P_Sc substitutional defect at the coincidence-site interface of Al₃Sc(111) and Ta-terminated WC-structured TaN(0001) (solute on an Sc site, 0.7 Å from the interface, 0.87 nm²/solute, 1:4 matched surface cells, rotated 0°, TaN strained by -1.6%/-1.6%) was studied in r2SCAN meta-GGA (remark: not checked against measurements; an idealized interface, with no sites tried inside the TaN), where its solute segregation energy, referenced to a substitutional site in bulk Al₃Sc (negative values favour segregation) equals -1.29 eV.

S-for-Al substitution at the Al₃Sc(111)‖w-AlN(0001̄) (N-terminated) coincidence interface (1 solute per 1.16 nm², 4:13 surface unit cell match, twist angle 13.9°, AlN strain 3.2% and 3.2%) was studied in DFT (PBEsol) (remark: not checked against measurements; an idealized interface, with no sites tried inside the AlN; the solute relaxes over 1 Å off that site), where its ΔE_seg for the lowest-energy segregation site, bulk Al₃Sc substitutional reference (negative = attractive) equals -1.72 eV.